First-principles data

With LAK + Landauer transport, we obtain for Mg substituting for Ni at the (110) twin boundary in MnP-type NiSi (2.94 solute atoms per nm²) (remark: the same calculation in r2SCAN missed its lab check on pure metals' clean boundaries; the solute changed the boundary's structure; may not be converged) a specific resistance added to the clean boundary's of 0.070 fΩ m², a specific resistance of 1.26 fΩ m², a mean electron reflection probability of 43.0 % and a Landauer conductance per area of 0.3414 ×10¹⁵ S/m².
Calculations on H at the Σ3 (111)[1-10] symmetric tilt grain boundary (coherent twin) in fcc Cu (interstitial, 6.02 solute atoms per nm²) with r2SCAN + Landauer transport (remark: this method missed its lab check on pure metals' clean boundaries; the solute hardly binds there; the solute's site lies off the boundary plane; may not be converged) yield a specific resistance added to the clean boundary's of 0.0927 fΩ m², a specific resistance of 0.118 fΩ m², a mean electron reflection probability of 11.6 % and a Landauer conductance per area of 0.9863 ×10¹⁵ S/m².